{"compound": "orthorhombic CoMo₅Ti₂", "space_group": "Pmmm", "method": "PBEsol+DMFT", "maximum dynamically screened moment of a d shell in the paramagnetic state [μB]": 0.499, "maximum short-time (τ = 0) d-shell moment [μB]": 1.766, "effective mass enhancement": 1.336}